Within r2SCAN, Ag₅Mg₃ [C222] (remark: doubtful: it includes the strain energy of another functional's geometry) is found to have an E_f of -0.2 eV per atom.